Calculations on InGa₃BP₅ (space group R3m, rhombohedral) ((112̄0)-plane biaxial strain: -1.5%) with PBEsol yield an elastic strain energy of 5.201 meV per atom and an average in-plane normal stress (+ tensile, − compressive) of -2.858 GPa.
With r2SCAN, we obtain for VMnFeMg (space group P-43m) (remark: doubtful) a D(E) averaged from about 0.4 eV below to about 0.4 eV above E_F of 0.622 states/eV per atom, a spin polarisation in the vicinity of the Fermi level of -17.97 %, a maximum local spin moment of 3.605 Bohr magnetons and an energy relative to the F4̄3m ordering of -30.38 meV per atom.
Calculations on Fe₂Ir₄GaAl (space group P4/mmm, tetragonal) with HSE06 yield a net spin moment of 1.24 Bohr magnetons per atom.
With HSE06, we obtain for La₂InO₂ (space group I4/mmm, tetragonal) a D(E) averaged from about 0.2 eV below to about 0.2 eV above E_F of 0.529 states/eV per atom.